Simulation summary

At the ωB97M-V//r2SCAN+rVV10 level, the etch step HCl(g) → Cl (on 1 W) + H (on 1 O) (HCl splitting its H-Cl bond, starting over W and O) on m-WO₃(001), clean surface (in-plane supercell area: 1.08 nm2) (remark: not checked against measurements) shows an adsorption energy before reaction (negative if bound) of -0.53 eV and a reaction energy (from the separated reactants to the product) of -0.44 eV. According to DFT-r2SCAN, an O atom (bonded to 3 Hf at 2.08 to 2.27 Å; 2.3 Å from the defect's centre; 4.7 Å into the monoclinic HfO2(010) from the electrode's outer plane) at an O vacancy (4.3 Å into the monoclinic HfO2(010) from the electrode's outer plane) in a stack of TiN(001)/m-HfO₂(010)/TiN(001) (+3.7 O/nm²) (remark: one small model of the interface; includes a wider rearrangement of the stack) has a Bader charge of O (ground state) of -1.37 e and a gain of electrons on the atom with a core hole (in the bands within about 1 eV of the Fermi level) of 0.01. At the PBE0-D3(BJ)//ωB97X-D3(BJ) level, the gas-phase EI fragmentation CF₃CH₂CF₃ + e⁻ → [CF₃CHCF₃]⁺ (rearrangement ion) + H + 2e⁻ (parent molecule: 1,1,1,3,3,3-hexafluoropropane) shows a thermochemical threshold energy at 0 K of 13.66 eV. According to harmonic transition-state theory on optB88-vdW//rev-vdW-DF2, the reaction AlH3(N(CH3)3)* → AlH2(N(CH3)3)* + H* on Al-terminated RuAl(100) precovered with 14.9 Al per nm² (periodic surface cell of 1.07 square nanometres) (remark: the same calculation in rev-vdW-DF2 missed its lab check on clean surfaces' barriers; the layer is metastable; may be too fast, as any rise to the separated fragments isn't counted) has a log10 of the reaction probability per collision from the gas (300 °C) of 0.0. According to rev-vdW-DF2 on r2SCAN+rVV10 geometries, one Kr atom in Si₃₂C₁₆O₄₈H₃₂ model of organosilicate glass (SiCOH) in which one bridge in four is CH₂ (remark: not checked against measurements; the glass is a bond-switching model) has a solution energy at the lowest site (from the free gas, negative if bound, median over 5 cells) of -0.29 eV. According to r2SCAN on r2SCAN+rVV10 geometries, a surface W atom (bonded to 10 W, and to O of the adsorbate; level with the adsorbate-free surface's top heavy atom; one of 3 alike) beside intact adsorbed HCOOH on adsorbate-free W (110) facet (adsorbed at an areal density of 0.88/nm²) has a Bader charge of W (ground state) of 0.24 e and a Bader charge of W (with the core hole, counting its charge) of -0.31 e. At the PBEsol ΔSCF on r2SCAN+rVV10 geometries level, an N atom (bonded to 2 C and Al, and to Ru of the surface; one of 3 alike) of intact adsorbed Al(NMe2)3 on adsorbate-free Ru (0001) facet (adsorbed at an areal density of 0.99/nm²) (remark: its lab check passed, but had no case like this) shows a core-level N 1s binding energy (from the Fermi level, calibrated to one measured line) of 398.84 eV. According to ωB97M-V//ωB97X-D3(BJ), gaseous InH2Ph (name: dihydrido(phenyl)indium) has a C 2p share of the orbital emptied by vertical ionization of 97 % and a root-mean-square radius of the orbital emptied by vertical ionization of 1.8 Å. According to PBEsol (partly with r2SCAN force constants) + T-matrix and Boltzmann transport, phosphorus replacing silicon in 3C-carborundum (F4̄3m, cubic) (N_defect = 1e20 cm^-3, charge state +1, free-carrier scattering omitted) (remark: the same calculation in r2SCAN missed its lab check on dopants that give free carriers; the defect's scattering is probably a little low) has a lattice thermal conductivity at 300 K (free paths limited by boundaries to 20 nm) of 36.8 W/(m K), a lattice thermal conductivity at 300 K (free paths limited by boundaries to 100 nm) of 109 W/(m K) and a lattice thermal conductivity at 300 K (free paths limited by boundaries to 1000 nm) of 261 W/(m K). According to DFT-PBEsol, tetragonal Lu₂Au₂In (P4/mbm, tetragonal) (cell and coordinates from the r²SCAN meta-GGA) has a mean Fermi velocity of 5.82 ×10⁵ m/s. At the r2SCAN + harmonic transition-state theory level, near-interface N vacancy in Si₂N₂O/Si(001) (1.4 Å into the amorphous Si2N2O from interface 1, total charge +2, reaction: H in the N vacancy → the vacancy + H on a nearby anion) (remark: one path at one site in one model; the products have a lower arrangement; only H's modes are counted; no tunnelling; not checked against measurements) shows a kinetic isotope effect on the reverse rate, hydrogen over deuterium (at 125 °C) of 4.6 and a kinetic isotope effect on the reverse rate, hydrogen over deuterium (at 400 °C) of 2.5. At the rev-vdW-DF2 level, the band of the rock of CH3 bonded to C (mixed with the rock of CH2 bonded to C and N; the 3rd highest in wavenumber of 3 such; 2 modes per cell) at the reacting site after the step N-H* + Hf(NEtMe)4 → N-Hf(NEtMe)3* + HNEtMe on (0001) surface of β-Si₃N₄ bearing 6.0 NH₂ and 6.0 NH per square nanometer (slab model with a cell area of 1.5 nm²) (remark: such values missed their lab check in r2SCAN+rVV10; the product may have lower forms) shows a harmonic wavenumber (intensity-weighted mean) of 771 cm-1. At the r2SCAN + a Boltzmann size-effect model level, TiAl3-type TaNi₃ ((101)-oriented single crystal, current direction [010], completely diffuse boundary scattering at the surfaces) (remark: not checked against measurements; its bulk resistivity comes from a calculation that missed its lab check) shows a square-wire resistivity at 295 K (5 nm wide) of 24.8 μΩ cm, a square-wire resistivity at 295 K (10 nm wide) of 17.4 μΩ cm and a square-wire resistivity at 295 K (20 nm wide) of 13.2 μΩ cm. At the r2SCAN+rVV10 level, a shorted capacitor of polar (Pca21) Hf0.5Zr0.5O2 (001) between Mo(110) electrodes (8 cation planes thick, ordered alloy, bcc Mo strained to fit the film, abrupt single-domain model, polarization counted from cubic fluorite, with 1/2 O removed and 1/2 N added for each outermost cation at its top interface, polarized away from the top interface, at the interface that the polarization points toward) (remark: not checked against measurements; the film reconstructed here) shows a distance from the film's outermost cations to the electrode's first plane of 2.57 Å, a buckling of the electrode's first plane of 0.32 Å, a Bader charge of the nearer half of the electrode of 0.37 e/nm², a mean Bader charge of the film's outermost O of -1.26 e and a greatest height of the film's O beyond its outermost cations of 1.09 Å. At the RPBE ΔSCF on r2SCAN+rVV10 geometries level, a Si atom (in Cl4Si2; bonded to 2 Cl and Si, and to Ni of the surface) of reacted Si2Cl6 (split into Cl4Si2 (on Ni and Si) and 2 × Cl (on Si)) on bare NiSi(010), in the setting Pnma, whose b is the shortest axis (coverage 0.89 per nm²) (remark: its lab check passed, but had no case like this; the thin slab distorts; the surface is metastable, as it has a lower form; other products may be lower) shows a core-level Si 2p3/2 binding energy (from the Fermi level, calibrated to one measured line) of 100.68 eV and a core-level Si 2p3/2 binding-energy shift (relative to the substrate's own line) of 1.00 eV. According to r2SCAN on r2SCAN+rVV10 geometries, 2H-WS₂ (P63/mmc) with a substitutional Nb_W density of 3.7×10²⁰ cm⁻³ (2% of the W sublattice) (periodically doped bulk layered solid, neutral dopants, cell held at the pristine r2SCAN+rVV10 size and shape, no spin-orbit interaction) (remark: the same calculation in HSE06 missed its lab check) has a theoretical change in the band gap on doping (between the host-like band edges) of -0.025 eV.